[DFT-PBEsol] alpha-cristobalite SiO2 (101) surface carrying 4.9 × 10¹⁴ single silanols/cm², band of the O-H stretch of OH bonded to Si (the higher in wavenumber of 2 such; one mode per cell) at the reacting site before the step La-O-H* + HfCl4 → La-O-HfCl3* + HCl (earlier: LaCp3 binds at O-H and loses Cp as CpH, then H2O replaces the grafted group's Cp with OH, releasing CpH (twice)), 1.6 nm² cell (remark: not checked against measurements; other bonds also changed, which the equation doesn't show; rough, from few k-points): sum of the two in-plane components of the infrared intensity per cell = 18 km/mol